Simulation summary

Calculations on a polar orthorhombic Hf0.5Zr0.5O2(001) thin film (space group Pca2_1) with silicon-terminated CoSi2(001) top and bottom electrodes shorted together (8 cation planes thick, ordered alloy, fluorite-type CoSi2 strained to fit the film, abrupt single-domain model, polarization counted from cubic fluorite, with 1 O removed for each outermost cation at its top interface, polarized toward the top interface) with r2SCAN+rVV10 (remark: not checked against measurements; the electrode is strained by up to 5.1%) yield an out-of-plane zero-field polarization of the structure at the film center, relative to cubic fluorite of 44.8 μC cm⁻², a D at the film center of 42.4 μC cm⁻² and a relative change in out-of-plane lattice spacing from bulk to film center at the same in-plane lattice of 0.4 %.
Calculations on the short-circuited W(110)/Pca2_1-Hf0.5Zr0.5O2(001)/W(110) heterostructure (8 cation planes thick, ordered alloy, bcc W strained to fit the film, abrupt single-domain model, polarization counted from cubic fluorite, with 1/2 O removed and 1/2 N added for each outermost cation at its top interface, polarized away from the top interface) with r2SCAN+rVV10 (remark: not checked against measurements) yield an out-of-plane zero-field polarization of the structure at the film center, relative to cubic fluorite of 58.5 μC cm⁻², a D at the film center of 59.1 μC cm⁻², a relative change in out-of-plane lattice spacing from bulk to film center at the same in-plane lattice of -0.3 % and a bulk value of the average out-of-plane cation–anion polar shift of 0.29 Å.
Calculations on a short-circuited metal-insulator-metal stack (metal: Al(111), insulator: wurtzite Al0.67Sc0.33N(0001)) (8 cation planes thick, ordered alloy with zigzag chains of the rarer cation, fcc Al strained to fit the film, abrupt single-domain model, with 1 N added for each outermost cation at its top interface, polarized away from the top interface) with r2SCAN+rVV10 (remark: not checked against measurements; an electrode reconstructed) yield a polarization along the film normal for the mid-film geometry at zero electric field, with respect to the layered hexagonal structure of 102.7 μC cm⁻², a D at the film center of 101.3 μC cm⁻² and a relative change in out-of-plane lattice spacing from bulk to film center at the same in-plane lattice of -0.3 %.
With r2SCAN+rVV10, we obtain for a short-circuited metal-insulator-metal stack (metal: Pt(111), insulator: wurtzite Al0.67Sc0.33N(0001)) (film: 16 cation layers, single domain, alloy ordering: zigzag minority-cation chains, electrodes: FCC Pt strained to film, interfaces: abrupt) (remark: not checked against measurements) a polarization along the film normal for the mid-film geometry at zero electric field, with respect to the layered hexagonal structure of 107.3 μC cm⁻², a D at the film center of 107.7 μC cm⁻², a relative change in out-of-plane lattice spacing from bulk to film center at the same in-plane lattice of 0.1 % and a bulk value of the average out-of-plane cation–anion polar shift of 0.50 Å.